Q: What does RPBE give for carbon interstitial impurity at the Σ3 (111)[1-10] symmetric tilt grain boundary of CsCl-type RhAl (areal solute density 1/0.61 nm⁻²) (remark: not checked against measurements)?
A: The lowest segregation energy relative to an interstitial site in bulk RhAl (negative = favored) is -1.90 eV.

Task: estimate the r2SCAN result for interstitial B at the RhAl(110)/O-terminated α-quartz SiO₂(0001) interface (1 solute per 1.25 nm², 10:6 surface unit cell match, twist angle 0°, SiO₂ strain 0.9% and -1.1%) (remark: not checked against measurements; an idealized interface, with no sites tried inside the SiO2; the partner has distorted; a lower structure may exist).
Answer: lowest segregation energy relative to an interstitial site in bulk RhAl (negative = favored) -4.96 eV